First-principles data

Compound  Symmetry  Case  Functional  Minimum Ag–N interatomic distance in charge state +3 [Å]  Ag dopant offset from the lattice site at q = +3 [Å]  Minimum Ag–N interatomic distance in charge state +2 [Å]  Ag dopant offset from the lattice site at q = +2 [Å]  Minimum Ag–N interatomic distance in charge state 0 [Å]  Ag dopant offset from the lattice site at q = 0 [Å]
Al7BN8  No. 8  Al-site Ag, ordered alloy, Wyckoff position 4b, coordinated by 4 N at an average distance of 1.90 Å  DD-RSH-CAM  2.11  0.50  2.10  0.31  2.11  0.24